Simulation summary

Within r2SCAN, Si substituting for Mo at the Σ3 (111)[1-10] symmetric tilt grain boundary in bcc Mo (boundary area 0.17 nm² per silicon atom, laterally clamped tension normal to the boundary at 0 K, bicrystal with 30 sites, least width 4.5 Å, boundary spacing 14 Å, clean bicrystal length as gauge length, tension counted positive) (remark: not fully relaxed) is found to have a normal stress σ at a strain of 12.75% of 18.1 GPa, a normal stress σ at a strain of 13.5% of 16.2 GPa and a normal stress σ at a strain of 15% of 18.4 GPa.
Tricarbonyl(trimethylenemethane)ruthenium adsorbed on a full inhibitor layer of bis(dimethylamino)dimethylsilane (bound by SiMe2(NMe2)2 → SiC6H17N2* + ½ H2; 1.9 per nm²) on bare Ru(0001) (1.57 nm² cell) was studied in r²SCAN+rVV10 (remark: not checked against measurements), where its energy of molecular adsorption, with negative values meaning bound equals -0.51 eV.
Mode I cleavage on (001) in tetragonal MgF2 (magnesium fluoride) [P4_2/mnm] (rutile phase, mixed Mg/F termination on both faces, cut through a 1.52 Å interlayer gap) was studied in r2SCAN (remark: on a k-mesh that may miss the band edges), where its calculated energy gap E_g with the separation across the cleavage plane rigidly increased by 1.05 Å equals 6.66 eV, its calculated energy gap E_g with the separation across the cleavage plane rigidly increased by 1.4 Å equals 6.18 eV, its calculated energy gap E_g with the separation across the cleavage plane rigidly increased by 1.9 Å equals 5.74 eV, its calculated energy gap E_g with the separation across the cleavage plane rigidly increased by 2.6 Å equals 5.46 eV and its calculated energy gap E_g with the separation across the cleavage plane rigidly increased by 3.6 Å equals 5.44 eV.
O on C's site next to interstitial H in 4H-SiC [P63mc] (in its lowest form at each charge) was studied in DD-r²SCAN (remark: its two charges lie on unlike sites or axes; not checked against measurements), where its (+1/-1) transition level above the valence band equals 3.09 eV, its shift per unit pressure of the (+1/-1) defect level measured from the valence band edge, E_T − E_V equals 6 meV/GPa and its ∂(E_CBM − ε(+1/-1))/∂P equals -3 meV/GPa.
Si2H6/AlN(10-10), clean surface (molecular adsorption, coverage 1.08 nm⁻²) was studied in r²SCAN+rVV10 (remark: at best metastable, as a reacted form is lower in r2SCAN+rVV10), where its adsorption-induced vacuum level shift equals -0.62 eV.
Within B3LYP-D4/C-PCM, the second transition state in the aqueous cleavage of the Si-O bond of SiF3-OGe(OH)3 (a cluster model of SiGe's oxide) by F⁻ (3 further explicit waters, etchant at 1 mol/L, associative path; at this point: Si-O forms) is found to have a length of the Si–O bond to the leaving group of 1.695 Å, a magnitude of the imaginary frequency ν‡ of 68 1/cm, a Si···O distance for the bond being formed of 2.748 Å and a ∠(forming bond, bond to LG) of 76 deg.
the dissociation of adsorbed NHNH into adsorbed NHN and H on Mo/N-terminated β-Mo2N(001) was studied in rev-vdW-DF2 (remark: this method missed its lab check), where its intrinsic activation energy of the surface step, from the adsorbed reactant equals 1.09 eV and its transition-state energy referenced to the vapor-phase reactant equals -2.53 eV.
Within LDA, Ge-doped wurtzite GaN with Ge on 18.8% of cation sites and charge-compensating vacancies on 6.25% of cation sites (0 GPa, Ga36Ge9N48 quasirandom supercell, single configuration, one polar domain) (remark: not checked against measurements) is found to have an elastic stiffness constant C11 of 324 GPa, an elastic stiffness constant C12 of 118 GPa, an elastic stiffness constant C13 of 87 GPa, an elastic stiffness constant C33 of 357 GPa and an elastic stiffness constant C44 of 87 GPa.
the loss of one H atom from adsorbed CH3CC to the Co/Si-terminated CoSi(100) surface, leaving CH2CC* and H* was studied in rev-vdW-DF2 (remark: this method missed its lab check), where its intrinsic activation energy of the surface step, from the adsorbed reactant equals 0.91 eV.
ZrO2 in the monoclinic P21/c phase (epitaxially strained to the (001) plane of the polar phase at +2% biaxial strain, in its own lowest-energy orientation) was studied in RPA@r²SCAN on r²SCAN+rVV10 geometries (remark: not checked against measurements), where its relative energy with respect to the ferroelectric Pca2_1 film equals -81.3 meV per formula unit.
Within transition-state theory with Eckart tunneling on ωB97M-V//ωB97X-D3(BJ), the gas-phase oxidative addition Ru(CO)4 + Si2H6 → Ru(SiH3)2(CO)4 (remark: this method missed its lab check on rates; overstated, as the saddle lies below the reactants; may be far slower at low pressure) is found to have a log10(k_∞/k_coll) at 100 °C of -3.8, a log10(k_∞/k_coll) at 200 °C of -4.2, a log10(k_∞/k_coll) at 300 °C of -4.5 and a log10(k_∞/k_coll) at 400 °C of -4.6.
Within scalar-relativistic MP2, a two-atom system of uncharged Rb and Ag in free space (collision treated classically, repulsive wall only, lowest state found, as a function of relative translational energy) (remark: not checked against measurements) is found to have a momentum-transfer cross section at 100 eV of 4.79 Å², a momentum-transfer cross section at 300 eV of 3.07 Å², a momentum-transfer cross section at 1000 eV of 1.75 Å² and a momentum-transfer cross section at 3000 eV of 0.912 Å².
Within r²SCAN-D4//ωB97X-D3(BJ), the gas-phase dissociative electron attachment e⁻ + n-C3F7I → CF3CFCF2I + F⁻ (parent molecule: heptafluoro-1-iodopropane) (remark: not checked against measurements) is found to have a minimum energy thermochemically required for the reaction at 0 K of 1.42 eV.
Al(CH3)Cl2* → AlCl2* + CH3* on Al-terminated θ-CuAl2(001) was studied in RPBE//rev-vdW-DF2, where its intrinsic activation energy of the surface step, from the adsorbed reactant equals 0.85 eV and its transition-state energy referenced to the vapor-phase reactant equals -0.09 eV.
polar orthorhombic (Pca21) HfO2 with La on 12.5% of the cation sites and W on 6.25% of the cation sites (zero pressure, one Hf26La4W2O64 SQS) was studied in r2SCAN (remark: not checked against measurements), where its cell parameter a equals 5.348 Å, its b-axis length equals 5.115 Å and its c-axis lattice constant equals 5.139 Å.
A substitutional Cl impurity at the O site (ClO) in c-In2O3 (q = +1, defect density 1×10²⁰ cm⁻³, without phonon-carrier scattering) was studied in HSE06 (partly with r²SCAN force constants) + T-matrix and Boltzmann transport (remark: the same calculation in r2SCAN missed its lab check on dopants that give free carriers; the defect's scattering is probably a little low), where its average rate of phonon scattering by defects at 0.5 THz equals 0.018 ns⁻¹, its average rate of phonon scattering by defects at 1 THz equals 0.31 ns⁻¹, its average rate of phonon scattering by defects at 1.5 THz equals 2.0 ns⁻¹, its average rate of phonon scattering by defects at 2 THz equals 12 ns⁻¹, its average rate of phonon scattering by defects at 3 THz equals 50 ns⁻¹ and its average rate of phonon scattering by defects at 4 THz equals 47 ns⁻¹.